{"formula": "monoclinic Mg3GeC2N6", "sg": "#12", "xc": "PBEsol", "remark": "doubtful: the cell and its end members may not have kept one structure", "E_mix (ref. MgCN2 and MgGeN2, both R-3m) [meV per atom]": 202.5}